Formula  Symmetry  System  Theory  Remark  Result  measured
ReNi7  Fm-3m, no. 225  -  AM05  -  mean density of states in a window of roughly ±0.2 eV centred on E_F 1.633 states/eV per atom; spin polarization P close to the Fermi level -16.31 %; max. atomic spin moment m_s 0.391 Bohr magnetons  -
ZnInSbSe  R3m, no. 160  -  DFT-PBEsol  without LO-TO splitting  maximum zone-center phonon frequency (no LO-TO splitting) 195 cm⁻¹  -
VFeIrNi  Pmmm, no. 47  (001)-plane biaxial strain: +0.5%  DFT-PBEsol  doubtful  mean density of states in a window of roughly ±0.2 eV centred on E_F 0.597 states/eV per atom; Fermi velocity averaged over the Fermi surface 3.246 10⁵ m/s; spin polarization P close to the Fermi level -45.47 %; max. atomic spin moment m_s 2.102 Bohr magnetons; strain energy E_s 0.604 meV per atom; average in-plane stress (tensile positive) 1.792 GPa  -
CaLaCuSSe2  Cmcm, no. 63  -  GAM  -  mean atomic volume 25.4 A^3/atom  -
GeSi5  C222  +3% biaxial strain in the (001) plane, other dimensions held  rSCAN  -  electron effective mass m* 0.27 m_0  -
B2AsP  P-4m2, no. 115  -  DFT-HSE06  -  elastic modulus C33 331.4 GPa; elastic modulus C44 178.1 GPa; isotropic Poisson ratio (VRH) 0.130; empirical Vickers hardness estimate 23.57 GPa; longitudinal wave speed c_L in a polycrystal 9.322 km/s; speed of sound (shear waves, polycrystal) 6.078 km/s  -
Sc2O3  Pbca, no. 61  -  DD-r2SCANH  -  computed E_g (direct) 6.690 eV  Sc2O3 (Ia-3): band gap 5.7 eV
β-TaNO  P2_1/c, no. 14  shear strain of +1.5% between the [001] and [010] directions  r2SCAN+rVV10  -  strain energy E_s 0.880 meV per atom; shear stress 1.772 GPa  -
Mg2IrO4  P2/m, no. 10  -  SevenNet-0 (machine-learned potential)  -  softest optical mode frequency at q = 0 (negative if unstable) 116.8 cm⁻¹  -
C14H14N4O4  P-1, no. 2  under 1 GPa  RS-DDH  -  computed E_g (direct) 4.414 eV  -
CoSnBi  R-3m  -  r2SCAN+D3(BJ)  -  heat of formation 0.18 eV atom⁻¹  -
Cd6S4SeTe  Cm  -  r2SCAN50  -  computed energy band gap 3.49 eV  -
ZnTaVO6  Cm, no. 8  -  DFT-HSE06  -  computed E_g (direct) 3.969 eV  -
Ba2Pd3P3  Immm  -  vdW-DF-C09  doubtful: it includes the strain energy of another functional's geometry  heat of formation -0.96 eV atom⁻¹  -
CoI2  -  isolated sheet  DFT-PBEsol  -  mean density of states in a window of roughly ±0.2 eV centred on E_F 0.838 states/eV per atom; spin polarization P close to the Fermi level 99.35 %; max. atomic spin moment m_s 0.867 Bohr magnetons  -
C26H26F2N2S3  P-1, no. 2  -  rVV10  -  heat of formation -0.14 eV atom⁻¹  -
C18H8N4O2  C2/m  -1% uniaxial strain along [100]  r2SCAN+D3(BJ)  -  distance from N to its farthest first-shell neighbor 1.359 angstrom; mean ε_trans 0.435 %  -
Ba2Li2STeF2  P4mm, no. 99  -  DFT-HSE06  -  computed energy band gap 3.54 eV  -
CsRbCd2SbP  P-3m1  on the lattice of CsRbZn2SbP  SOGGA  -  mean density of states in a window of roughly ±0.4 eV centred on E_F 0.176 states/eV per atom  -
Hf2Co3NiSi4  C222, no. 21  -  DFT-HSE06  -  mean atomic volume 13.1 A^3/atom  -
C10H20MgO12  P-1, no. 2  under 1.5 GPa  rVV10  -  computed E_g (direct) 2.949 eV  -
beta-SnS  Cmcm, no. 63  ε_[010] = -0.8%, uniaxial  HSEsol  -  computed energy band gap 0.54 eV  unstrained SnS (phase not stated): band gap 1.1 eV (indirect, bulk)
Pd2TeSeS2  P1, no. 1  -  PBEsol+DMFT  -  largest long-lived d-shell local moment in the paramagnetic state 0.016 Bohr magnetons; largest unscreened (instantaneous) d-shell local moment 0.821 Bohr magnetons  -
Zr2RuPt3Si4  P-4m2, no. 115  under 15 GPa  SG4  -  mean atomic volume 14.8 A^3/atom  -